First-principles data

Calculations on Mg3Zn(O2)4 (R-3) (temperature: 300, mass of: Zn, mass: 24.3) with Boltzmann equation in r²SCAN, with Zn's mass set to 24.3 yield a share of κ_lat due to interband phonon tunnelling at 300 K (r2SCAN, Boltzmann equation, mass substitution on one element) of 3.00 %, a 4-phonon to total scattering rate ratio τ_4ph⁻¹/τ_tot⁻¹ for heat-carrying modes with one element's mass rescaled (phonon BTE, r2SCAN, 300 K) of 7.0 %, a mean free path Λ_50 at which the normalized cumulative κ_lat reaches 0.5 (r²SCAN BTE, one element's mass modified, T = 300 K) of 27.5 nm, a lattice thermal conductivity along the a axis at 300 K from the Boltzmann transport equation in r2SCAN with the atomic mass of one element changed of 28.93 W/(m K), a r2SCAN lattice thermal conductivity κ_lat in the b direction at 300 K from the Boltzmann transport equation with one element's mass altered of 28.93 W/(m K) and a κ_L along c at 300 K (r2SCAN BTE, mass of one atomic species changed) of 29.81 W/(m K).
Calculations on Nb2B (Cmcm) with r2SCAN yield a magnetization M of 0.0 Bohr magnetons per atom.
With HSE06, we obtain for Sc4C3 (I-43d) a calculated VBM–CBM gap of 1.0 eV.
Calculations on LiCdBS3 (Cc) with r²SCAN+rVV10 yield a volumetric mass density of 3.38 g/cm3, an E_hull (compound itself excluded from the hull) of 35 meV per atom and a cohesive energy (E_coh) of 3.91 eV/atom.
Calculations on Ba3SnS (Pnma) with r²SCAN+rVV10 yield an elastic shear modulus of 14 GPa and a tensile modulus of 36 GPa.
Calculations on Ba2GeAs2P2 (I212121) (temperature: 600, carriers: electrons, doping: 19) with r2SCAN yield an electron drift mobility along the second-best axis at T = 600 K from AMSET of 5 cm2/V·s, a polar optical phonon (POP) fraction of intrinsic electron scattering at 600 K of 96 %, an intrinsic electron–polar-phonon scattering rate at 600 K of 251.7 per ps, an electron mobility at n = 10¹⁹ cm⁻³ and 600 K (AMSET) of 5 cm2/V·s, an AMSET n-type conductivity at 600 K for n = 10¹⁹ cm⁻³ of 9 S/cm and a (S²σ)_max along the best-performing axis (n-type, T = 600 K, AMSET) of 17.9 μW/(cm K²).
With r2SCAN, we obtain for CaNi2O4 (P21/m) an elastic shear modulus of 67 GPa and a tensile modulus of 174 GPa.
Calculations on BiTa3S6 (P6322) with r2SCAN yield an E_f of -1.1 eV/atom.
Calculations on 2H-MoSe2 with r²SCAN+D4 yield a magnetization M of 0.0 Bohr magnetons per atom.
Calculations on Rb6MgCl8 (Fm-3m) (temperature: 300) with Boltzmann equation in PET-MAD, on a structure that the potential relaxed and DFT didn't yield a mean lattice thermal conductivity κ_L at 300 K (BTE, machine learning potential) of 1.03 W/(m K), a lattice thermal conductivity (LTC) along the highest-LTC direction, MLFF-based BTE, 300 K of 1.03 W/(m K), a smallest principal value of the MLIP-based BTE lattice thermal conductivity tensor at 300 K of 1.03 W/(m K), a κ_L,max/κ_L,min at 300 K (MLIP, BTE) of 1.00, an average isotopically pure lattice thermal conductivity at 300 K (BTE, machine-learning potential) of 1.04 W/(m K) and an average phonon broadening relative to mode frequency at 300 K from the BTE with a machine-learning force field of 6.50 %.
Calculations on V4PtB4 (Immm) with r2SCAN (remark: the magnetic order is undecided) yield a largest atomic magnetic moment of 0.25 μB, a magnetization of 0.00 T, a magnitude of the spin polarisation of the Fermi-level density of states of 0.00 % and a ferromagnetic stabilization energy relative to the lowest competing magnetic order of -1.2 meV per magnetic atom.
With r2SCAN, we obtain for Sc4MgAg3 (Pmmm) an elastic shear modulus of 33 GPa and a tensile modulus of 87 GPa.
With r2SCAN, we obtain for MgZn2N2 (P-3m1) a bulk elastic modulus of 144 GPa.
With Boltzmann equation in r²SCAN+U, we obtain for La5V2O12 (C2) (remark: without scattering by spins) a κ_L,max/κ_L,min (r2SCAN+U, 300 K) of 1.3, a lowest directional κ_L at 300 K (r²SCAN+U) of 1.99 W/(m K) and a r2SCAN+U BTE lattice thermal conductivity κ_lat at 300 K, averaged over x, y and z of 2.34 W/(m K).
Calculations on the Cu3Se4(0001) surface (P-3m1) with r²SCAN+rVV10 yield a surface energy per unit area of 0.3 J m⁻².
With HSE06, we obtain for Bi4Ta2O11 (P-1) a calculated VBM–CBM gap of 4.1 eV.
Calculations on Ac4InTe3 (Pm-3m) with r²SCAN+rVV10 yield a cell volume per atom of 38 Å³ per atom.
With r2SCAN, we obtain for BeZn8As6 (Pmma) a calculated VBM–CBM gap of 0.2 eV.
Calculations on Si2Te3 (C2) with r2SCAN yield a cell volume per atom of 34 Å³ per atom.
Calculations on GeSi8As7 (P2/m) with r2SCAN yield a r2SCAN Boltzmann-transport lattice thermal conductivity κ_l along the best-conducting direction at 300 K of 52.17 W/(m K).
With r²SCAN+rVV10, we obtain for Sn4Si2TeSeS6 (P1) a volumetric mass density of 4.22 g/cm3 and a cohesive energy (E_coh) of 3.91 eV/atom.
Calculations on Cu2ZnGeTe3S (Cm) with r²SCAN+rVV10 yield a bulk elastic modulus of 63 GPa.
Calculations on Ta2CN (P4/mmm) with r2SCAN yield a bulk elastic modulus of 347 GPa.
Calculations on Ge4As3 (R-3m) with optB86b-vdW yield an E_f of 0.1 eV/atom.